According to DFT (r2SCAN), Ni14ZnGa in Amm2, no. 38 has a quadrupole coupling size (Ga) of 12.8 MHz and a highest NQR line (Ga) of 6.57 MHz.
According to r²SCAN+rVV10, Bi2Sn6Se9 in Cmcm has an electron density of states mass of 0.31 m_e, an effective density of conduction states at 300 K of 4.4e+18 per cm³, a distance to the next conduction band of 0.00 eV, a hole mass of 0.32 m_e, a hole density of states mass of 0.34 m_e and an effective density of valence states at 300 K of 4.9e+18 per cm³.